Calculated properties

pyridine adsorbed on Si(110), with one H on each top Si atom, coverage 0.80 per nm², intact by rev-vdW-DF2//r2SCAN+rVV10 (remark: not checked against measurements) -> adsorption energy, negative when adsorption is favourable -0.35 eV
hydroxylated monoclinic ZrO2(-111), with 4.5 bridging OH per nm², surface O atom (bonded to 3 Zr, and to Zr of the adsorbate; 0.9 Å below the adsorbate-free surface's top heavy atom) beside the adsorbed product of the step O-Zr(C5H5)(NMe2)2* + H2O → O-Zr(C5H5)(NMe2)(OH)* + HNMe2 (earlier: ZrCp(NMe2)3 binds at O-H and loses NMe2 as HNMe2), coverage 0.75 per nm² by r2SCAN+rVV10 (remark: the product may have lower forms) -> minimum O–Zr bond length 2.19 Å, O-Zr bond length (max) 2.35 Å, d(O–Zr_ads) 2.19 Å
Rh (space group Fm-3m), F trapped at a vacancy by r2SCAN+rVV10 on rescaled r2SCAN geometries (remark: not checked against measurements) -> log10 of the vacancy concentration per host atom required to trap 50% of the F at 100 °C -48.9, log10 of the vacancy concentration per host atom required to trap 50% of the F at 400 °C -28.1, log10 of the vacancy concentration per host atom required to trap 50% of the F at 800 °C -18.5
Cu2O(100) model of Cu native oxide with 5.6 bridging OH nm⁻² compared with amorphous SiO2 with 4.1 OH nm⁻², initial uptake of bis(cyclopentadienyl)ruthenium with no inhibitor, precursor at 10 Pa by transition-state theory on HSE06-D3(BJ)//r2SCAN+rVV10 (no better than guessing on published processes) (remark: r2SCAN+rVV10 missed its lab check on sticking probabilities; first steps on ideal surfaces, not a film's selectivity; one patch of a glass that a learned potential made; the slab has a lower form; this approach missed its lab check on selectivity; uptake on oxidised Cu is rough) -> lg of the uptake rate on surface-oxidised Cu relative to that on SiO2, at 150 °C 6.6, lg of the uptake rate on surface-oxidised Cu relative to that on SiO2, at 250 °C 4.5, lg of the uptake rate on surface-oxidised Cu relative to that on SiO2, at 350 °C 3.2
monoclinic P21/c HfO2 with 3.12% cation-site Ba doping and 1.56% of O sites vacant for charge compensation, stress-free, one quasi-random Hf31BaO63 cell by HSE06 (remark: not checked against measurements) -> smallest pseudocubic lattice constant 5.132 Å, intermediate pseudo-cubic cell parameter 5.203 Å, largest of the three pseudocubic cell lengths 5.311 Å
bare Mo(110) surface, full inhibitor layer of phenylphosphonic acid (bound by PhPO3H2 → PC6H6O3* + ½ H2), 1.54 nm² cell, 2.0 molecules per nm² by rev-vdW-DF2//r2SCAN+rVV10 (remark: r2SCAN+rVV10 missed its lab check on layers' densities and losses) -> reaction energy per molecule, averaged over the layer -4.94 eV, reaction energy of putting back the most weakly held molecule -5.11 eV
reaction Ru(tmm)(CO)3* → Ru(CH2C(CH)CH2)(CO)3* + H* on Ru(0001) precovered with 10.1 O per nm², 1.59 nm² cell, tmm: trimethylenemethane by harmonic transition-state theory on rev-vdW-DF2 (remark: this method missed its lab check on clean surfaces' barriers; may be too fast, as any rise to the separated fragments isn't counted) -> log10 of the rate constant of the forward reaction in s⁻¹ at 200 °C 4.0, log10 of the rate constant of the forward reaction in s⁻¹ at 300 °C 5.5, log10 of the rate constant of the forward reaction in s⁻¹ at 400 °C 6.6, log10 of the reactive sticking probability at 300 °C, assuming no blocking by the layer -1.3
amorphous SiO2 with 4.1 OH/nm², WCl5 adsorbed on a full inhibitor layer of (dimethylamino)trimethylsilane (bound by SiMe3(NMe2) + H* → SiC3H9* + C2H7N; 2.8 per nm²), less one molecule per cell,, 1.45 nm² cell by rev-vdW-DF2//r2SCAN+rVV10 (remark: not checked against measurements; one patch of a glass that a learned potential made; the slab has a lower form) -> adsorption energy for molecular (undissociated) adsorption, negative if favorable -0.65 eV
4H-SiC (space group P63mc), interstitial Mo, net spin 2 μB at charge +2 and 1 μB at charge +1 by HSE06 + one-dimensional multiphonon theory (remark: the spin is unsure; the carrier changes its orbital on the way; from an extrapolated curve; such values missed their lab check badly, and real capture can be far faster) -> hole capture cross-section σ_p at 300 K via direct multiphonon emission, defect charge q = +1 before capture 5.3e-20 cm², hole capture cross-section σ_p at 150 K via direct multiphonon emission, defect charge q = +1 before capture 7.4e-21 cm², hole capture cross-section σ_p at 450 K via direct multiphonon emission, defect charge q = +1 before capture 1.7e-19 cm², nonradiative hole capture coefficient at 300 K, direct multiphonon emission, for a centre initially in charge state +1 4.8e-13 cm³/s, E_a of the hole-capture cross-section σ_p(T) around 300 K (initial charge state q = +1) 0.07 eV
bare TiN(100), reaction TiCl4 → TiCl3* + Cl* at a full inhibitor layer of acetylacetone (enol) (bound by Hacac → C5H7O2* + ½ H2; 3.4 per nm²), 1.78 nm² cell by rev-vdW-DF2//r2SCAN+rVV10 (remark: not checked against measurements; the adsorbed precursor is ionized, so this holds only at about one per cell) -> barrier height measured from the adsorbed state 1.59 eV
bare Co(0001) surface, reaction Ru(tmm)(CO)3 → C7H5O3Ru* + H* (by C-H scission; Ru(tmm)(CO)3 = tricarbonyl(trimethylenemethane)ruthenium) at a full inhibitor layer of bis(dimethylamino)dimethylsilane (bound by SiMe2(NMe2)2 → SiC6H17N2* + ½ H2; 0.7 per nm²), 1.47 nm² cell by r2SCAN+rVV10 (remark: not checked against measurements) -> saddle-point energy relative to the isolated reactants -1.49 eV, barrier height measured from the adsorbed state 0.64 eV, ΔE_TS, inhibited minus uninhibited surface, each at its best site 0.90 eV, reaction energy with the products still adsorbed, referenced to the separated reactants -2.02 eV
clean NiSi(010) slab (Miller indices referred to the Pnma cell with b shortest), surface Ni atom (bonded to 4 Si; level with the surface's top heavy atom; one of 4 alike) by RPBE ΔSCF on r2SCAN+rVV10 geometries (remark: its lab check passed, but had no case like this; the thin slab distorts; the surface is metastable, as it has a lower form; its calibration, in a metal, may not carry over) -> Ni 2p3/2 BE (vs. E_F, one-point calibration to experiment) 852.87 eV
H2 as a molecular interstitial in an amorphous oxide with cation composition Ga:Zn = 1:5, Fermi level at the conduction band minimum, against H2 gas by HISS (remark: a learned potential made the glass; not checked against measurements) -> SD of ΔE_f over void-adjacent sites (q = 0, no H2 dissociation) 0.10 eV
bare Pt(111) surface, reaction MoCl5 → MoCl4* + Cl* at a full inhibitor layer of acetylacetone (enol) (bound by Hacac → C5H7O2* + ½ H2; 2.4 per nm²), less one molecule per cell,, 1.67 nm² cell by rev-vdW-DF2//r2SCAN+rVV10 (remark: not checked against measurements; its electronic state is in doubt) -> barrier height measured from the adsorbed state 0.30 eV
gaseous Rh(O)H2, name: dihydridooxorhodium by ωB97X-D3(BJ) -> E_ZPE 0.441 eV
transition state 2 of the aqueous-phase Si(CH2SiH3)(OH)2-NHSiH3 + H3PO4 reaction (Si–N scission, cluster model of SiCN), 3 further explicit waters, etchant at 1 mol/L, associative path; at this point: Si-N breaks by ωB97M-V/SMD//B3LYP-D4 -> Wiberg bond index of the Si–N bond to the leaving group 0.25, q_IAO(central Si) 1.77 e, leaving-nitrogen IAO charge -0.96 e
Ni (space group Fm-3m), interstitial F, in the lowest form on its migration path by PBEsol (remark: the same calculation in RPBE missed its lab check) -> diagonal component of the isotropic elastic dipole tensor, P_11 = P_22 = P_33 (positive for lattice expansion) 20.4 eV
gaseous HCOOH, 10 Pa in 100 Pa of N2 by unimolecular rate theory on CCSD(T)//PBE0-D3(BJ) (remark: the same calculation in ωB97M-V missed its lab check on main-group rates) -> log10 k_uni (k_uni in s⁻¹, summed over all one-step decomposition channels) at 100 °C -26.6, log10 k_uni (k_uni in s⁻¹, summed over all one-step decomposition channels) at 200 °C -18.4, log10 k_uni (k_uni in s⁻¹, summed over all one-step decomposition channels) at 300 °C -13.1, log10 k_uni (k_uni in s⁻¹, summed over all one-step decomposition channels) at 400 °C -9.3, T at which k_uni,tot = 0.01 s⁻¹ (one-step decomposition) 770 °C
Ga-substituted wurtzite Al0.67Sc0.33N (16.7% cation-site substitution), (0001) film at -3% biaxial strain, one quasi-random Al24Sc16Ga8N48 cell by LDA (remark: the same calculation in r2SCAN+rVV10 missed its lab check) -> ε_∞ perpendicular to c 5.53, ε∞ (E ∥ c) 5.76
a single Ir adatom on Ti(0001) under 1.5% of biaxial tension by transition-state theory on PBEsol (remark: not checked against measurements) -> hopping rate per path in the easiest direction at 25 °C 7.2e+06 s⁻¹, hopping rate per path in the easiest direction at 100 °C 9.2e+07 s⁻¹, hopping rate per path in the easiest direction at 250 °C 1.7e+09 s⁻¹, hopping rate per path in the easiest direction at 400 °C 8.4e+09 s⁻¹
complex of Cl with a Si dangling bond (back-bond atoms: Ge, O, Si) near the interface of HfO2/SiO2 on Si0.5Ge0.5(001) held at the in-plane lattice constant of Si, 0.6 Å into the Si0.5Ge0.5 from interface 1, the upper (001) face of Si0.5Ge0.5 against SiO2 by HSE06 (remark: one site in one model; the site was built around H, so may be tight; a lower structure may be missing; not checked against measurements) -> ΔE(passivation) with Cl2 molecules as the source or sink of atoms, for ε_F at midgap in Si0.5Ge0.5 (negative values exothermic) -2.49 eV, passivation reaction energy (negative if exothermic) from HCl, releasing 1/2 H2 (Fermi level at mid-gap of Si0.5Ge0.5) -1.52 eV
7 at.% F-doped silica glass (SiOF) modeled as Si36F8O68, reaction Si-O + H2O → Si-OH + H-O of one molecule with one Si-O bond, at one 1.63 Å bond picked as typical, with the attacked Si bonded to 4 O, and the leaving O to 2 Si at an angle of 130° to the bond by transition-state theory on r2SCAN+rVV10 (remark: not checked against measurements; the glass is a bond-switching model; no tunnelling or back reaction) -> log10(A/s⁻¹) at 25 °C (ZPE term included in A) 14.7, common logarithm of the rate constant in s⁻¹ at T = 400 °C, given a molecule neighboring the bond 5.6, log₁₀ k_eff (effective rate per bond in s⁻¹, equilibrium with 1 bar gas, 400 °C) -5.3, log10(A/s⁻¹) at 400 °C (ZPE term included in A) 13.6, common logarithm of the rate constant in s⁻¹ at T = 900 °C, given a molecule neighboring the bond 8.6, log₁₀ k_eff (effective rate per bond in s⁻¹, equilibrium with 1 bar gas, 900 °C) -0.9
alpha-Al2O3 (space group R-3c), Cu on Al's site, charge +1, spin 1/2, about C1 symmetry, nucleus: O with 3 Al at 1.85 to 1.97 Å and 1 Cu at 1.94 Å, 1.94 Å from the atom with the most spin by HSE06 -> ¹⁷O A-tensor eigenvalue of smallest magnitude -16.9 MHz, ¹⁷O HFC principal value A_ii (second largest in magnitude) -16.9 MHz, largest-magnitude principal value of the ¹⁷O hyperfine tensor -98.7 MHz, core spin-polarisation contribution to A_iso(¹⁷O) 22.0 MHz
reactant complex (RC) for RhCl(CO)2 + (CH3)3CNH2 → Rh((CH3)3CNH)(CO)2 + HCl (protolysis, gas phase), singlet by PW6B95-D3(BJ)//ωB97X-D3(BJ) (remark: not checked against measurements) -> relative enthalpy at 298 K (vs. separated reactants) -165.1 kJ/mol